Calculations on Br₈KPb₂U (#10) with r2SCAN+U shifted to the HSE06 gap yield an index of refraction at 589 nm for light polarized 43° from the c-axis of 2.01, a nb(589 nm) of 2.07 and a 589 nm refractive index along an indicatrix axis inclined at 44° to a of 2.09. Calculations on AgBiBr₆Cs (#5) with r2SCAN+rVV10 shifted to the HSE06 gap yield a 589 nm refractive index along an indicatrix axis inclined at 34° to a of 1.89, an index of refraction at 589 nm for light polarized 38° from the c-axis of 2.57 and a nb(589 nm) of 2.94. With r2SCAN+rVV10 shifted to the HSE06 gap, we obtain for (H₃O)₂SnCl₆·8H₂O (#14) a nb(589 nm) of 1.62, a principal refractive index at 589 nm (axis close to the bc-plane normal) of 1.62 and an index of refraction at 589 nm for light polarized 4° from the c-axis of 1.63. Calculations on Cl₅Cs₄Ga (#79) with r2SCAN+rVV10 shifted to the HSE06 gap yield a RI at 589 nm (polarization ⊥ c) of 1.72 and a RI at 589 nm (along c) of 1.73. With r2SCAN+rVV10 shifted to the HSE06 gap, we obtain for C₁₆H₁₃Cl₂N₃S (#15) a 589 nm refractive index along an indicatrix axis inclined at 29° to a of 1.60, an index of refraction at 589 nm for light polarized 31° from the c-axis of 2.11 and a nb(589 nm) of 2.40. Calculations on MnO₁₀P₂V₂ (#14) with r2SCAN+U shifted to the HSE06 gap yield a 589 nm refractive index along an indicatrix axis inclined at 21° to a of 1.88, a nb(589 nm) of 1.89 and an index of refraction at 589 nm for light polarized 21° from the c-axis of 2.24. Calculations on CrO₃V (#161) with r2SCAN+U shifted to the HSE06 gap yield a RI at 589 nm (polarization ⊥ c) of 2.41 and a RI at 589 nm (along c) of 2.42. With r2SCAN shifted to the HSE06 gap, we obtain for MgN₂V (#13) a principal refractive index at 589 nm (axis close to the bc-plane normal) of 3.17, a nb(589 nm) of 4.03 and an index of refraction at 589 nm for light polarized 7° from the c-axis of 7.26. With r2SCAN shifted to the HSE06 gap, we obtain for O₉S₂Sb₂ (#92) a RI at 589 nm (polarization ⊥ c) of 1.85 and a RI at 589 nm (along c) of 1.78. Calculations on Ba4AgCuO6 (Cmcm) with r2SCAN shifted to the HSE06 gap yield an index of refraction along a at a wavelength of 589 nm of 2.47, a nb(589 nm) of 2.79 and a RI at 589 nm (along c) of 2.61. With r2SCAN+rVV10 shifted to the HSE06 gap, we obtain for Na₈Sb₂Se (#71) an index of refraction along a at a wavelength of 589 nm of 2.98, a nb(589 nm) of 3.09 and a RI at 589 nm (along c) of 3.06. With r2SCAN shifted to the HSE06 gap, we obtain for Ga₂O₇PbSb₂ (#155) a RI at 589 nm (polarization ⊥ c) of 2.06 and a RI at 589 nm (along c) of 1.98. Calculations on O₆PdSrTe (#149) with r2SCAN shifted to the HSE06 gap yield a RI at 589 nm (polarization ⊥ c) of 2.27 and a RI at 589 nm (along c) of 2.01. Calculations on C₁₄H₁₀N₄O₄ (#2) with r2SCAN+rVV10 shifted to the HSE06 gap yield a 589 nm refractive index along an indicatrix axis inclined at 30° to a of 1.47, an index of refraction at 589 nm for light polarized 28° from the c-axis of 1.83 and a refractive index at 589 nm in a direction 32° from the b axis of 1.98. With r2SCAN+U shifted to the HSE06 gap, we obtain for BaCoO₃ (#63) an index of refraction along a at a wavelength of 589 nm of 2.27, a nb(589 nm) of 2.26 and a RI at 589 nm (along c) of 2.54. With r2SCAN shifted to the HSE06 gap, we obtain for Br₂Ca₄NP (#10) an index of refraction at 589 nm for light polarized 5° from the c-axis of 2.34, a principal refractive index at 589 nm (axis close to the bc-plane normal) of 2.41 and a nb(589 nm) of 2.50.